We ran r2SCAN+rVV10 on initially clean rutile SnO2(110) with 2.3 adsorbed HF molecules per nm² (surface unit cell of 1.29 nm²) (remark: sensitive to the slab's thickness) and found that its energy of the highest occupied electronic state in the slab's upper half, with the vacuum level at zero is -8.15 eV and its LUMO level of the upper half of the slab relative to vacuum is -5.85 eV.
We ran r2SCAN+rVV10 on initially clean diamond(100)-(2×1) with symmetric dimers after adsorption of 19.8 Cl atoms per nm² (surface unit cell of 1.01 nm²) (remark: a rebuilt layer, which a real surface needn't reach; r2SCAN+rVV10's magnetism here may be an artefact; this method missed its lab check on level shifts) and found that its energy of the highest occupied electronic state in the slab's upper half, with the vacuum level at zero is -5.27 eV and its LUMO level of the upper half of the slab relative to vacuum is -4.47 eV.
We ran r2SCAN+rVV10 on 14.9 F/nm² adsorbed on the initially bare 4H-SiC (11-20) surface (surface unit cell of 1.07 nm²) (remark: a rebuilt layer, which a real surface needn't reach; this method missed its lab check on level shifts) and found that its energy of the highest occupied electronic state in the slab's upper half, with the vacuum level at zero is -6.76 eV and its LUMO level of the upper half of the slab relative to vacuum is -6.21 eV.
When S-substituted bixbyite Y2O3(111) (1.5 O per nm² replaced by S, starting from the bare surface) (surface unit cell of 1.94 nm²) is calculated with HSE06//r2SCAN+rVV10, the energy of the highest occupied electronic state in the slab's upper half, with the vacuum level at zero is -6.09 eV and the LUMO level of the upper half of the slab relative to vacuum is -2.62 eV.
We ran HSE06//r2SCAN+rVV10 on bare SrO-terminated tetragonal SrTiO3(001) after adsorption of 2.5 HBr per nm² (surface unit cell of 1.21 nm²) and found that its energy of the highest occupied electronic state in the slab's upper half, with the vacuum level at zero is -7.68 eV and its LUMO level of the upper half of the slab relative to vacuum is -4.15 eV.
When initially clean m-WO3(001) with an adsorbed HF density of 5.5 × 10¹⁴ cm⁻² (surface unit cell of 1.08 nm²) is calculated with HSE06//r2SCAN+rVV10, the energy of the highest occupied electronic state in the slab's upper half, with the vacuum level at zero is -9.11 eV and the LUMO level of the upper half of the slab relative to vacuum is -5.99 eV.
When a hydroxyl-terminated MgO(111) slab (13.1 bridging OH/nm²) that has adsorbed 8.7 HCl/nm² (surface unit cell of 0.92 nm²) is calculated with r2SCAN+rVV10 (remark: a rebuilt layer, which a real surface needn't reach), the energy of the highest occupied electronic state in the slab's upper half, with the vacuum level at zero is -7.18 eV.
We ran r2SCAN+rVV10 on In0.5Ga0.5As (110) surface, bare before adsorption, with 11.0 × 10¹⁴ Cl atoms/cm² adsorbed (surface unit cell of 1.46 nm²) (remark: a rebuilt layer, which a real surface needn't reach; the alloy is an ordered stand-in; this method missed its lab check on level shifts) and found that its energy of the highest occupied electronic state in the slab's upper half, with the vacuum level at zero is -7.19 eV and its LUMO level of the upper half of the slab relative to vacuum is -5.85 eV.